Task: estimate the HSE06+D3 result for an isolated sheet of ordered Hf₀.₆Zr₀.₄S₁.₈Te₀.₂ (Cm) (2 ML).
Answer: calculated E_g 0.77 eV

Q: What does DFT (PBEsol) give for chromium at the copper position in L12 PdCu₃ (Pm3̄m) (sublattice concentration 1/24)?
A: The substitutional energy is 0.76 eV.